First-principles data

| compound | space group | case | functional | result |
|---|---|---|---|---|
| 4H-silicon carbide | P6$_3$mc | As-for-C substitution, polytype: 4H, site: C (hexagonal), charge: +1 e | r2SCAN | separation between the arsenic atom and each of its 3 nearest silicon atoms 2.19 Å; spring constant along the As–Si axis for each of the 3 nearest Si atoms 15.6 eV/Å²; distance between As and its 4th closest Si neighbour 2.20 Å; spring constant along the line from arsenic to the 4th closest silicon atom 14.6 eV/Å² |
| diamond cubic silicon | - | As interstitial defect, net charge +1 e | r2SCAN | distance between As and its 5th closest Si neighbour 3.03 Å; spring constant along the line from arsenic to the 5th closest silicon atom 0.8 eV/Å² |